At the r²SCAN level, TaVMoP3 (space group Cm, monoclinic) shows a mean distance from the V site to its 6 nearest neighbours of 2.436 Å.

At the GGA-PBEsol level, Rb2VBr4I2 (space group C2/m) shows a mean distance from the V site to its 6 nearest neighbours of 2.543 Å.

At the r2SCAN+rVV10 level, ZrV2S5Se (space group Cm, monoclinic) shows a mean distance from the V site to its 6 nearest neighbours of 2.407 Å.

At the r2SCAN+rVV10 level, V3S5Se (space group Cm, monoclinic) shows a mean distance from the V site to its 6 nearest neighbours of 2.370 Å.

According to r2SCAN+rVV10, ordered VS1.5Se0.5 (space group Pm, monoclinic) has a mean distance from the V site to its 6 nearest neighbours of 2.394 Å.

According to r²SCAN, Nb2WVC4 (space group Cm, monoclinic) has a mean distance from the V site to its 6 nearest neighbours of 2.184 Å.